Computed values

F_O defect in amorphous InGaZnO4, oxygen position formerly bound to one gallium (1.83 Å) and two zinc atoms (1.93, 1.96 Å)
functional: HSE06 (relaxed in HSE06)
remark: a learned potential made the glass; not checked against measurements; one site in one model
ΔE_rxn of O vacancy filling (½F2 reference, charge 0 → +1, E_F = E_C, negative when favored): -4.21 eV
ΔE_rxn of O vacancy filling (½F2 reference, charge +2 → +1, E_F = E_C, negative when favored): -3.70 eV